Calculated properties

1. chalcopyrite MgSnAs2: GGA-PBE lowest zone-centre optic mode frequency (negative when imaginary) 61.02 cm-1
2. Os4GeSi3 (R3), +3% biaxial strain in the (11-20) plane, other dimensions held: GGA-PBE calculated band-gap energy 0.3 eV
3. InGaScAlO6 (Cm, No. 8), uniaxial strain ∥ [010]: -1.5%: GGA-PBEsol maximum first-shell bond length around oxygen 2.144 Å, average lateral strain 0.342 %
4. Dy3EuPd4Ge4 (Pmmn): PBE+U lattice parameter a 4.456 Å, cell length b 14.26 Å, c lattice constant 7.638 Å